We ran Boltzmann transport with scattering in proportion to the density of states (r2SCAN's bands fitted to HSE06's, with spin-orbit coupling) on Bi2SnCa (I-42d, tetragonal) (temperature: 300, bands: hse06, doping: 20) and found that its thermopower at 300 K for electron doping of 10²⁰ cm⁻³ in the DOS scattering model is 21 μV/K and its S (p = 10²⁰ cm⁻³, T = 300 K, τ⁻¹ ∝ DOS) is 24 μV/K.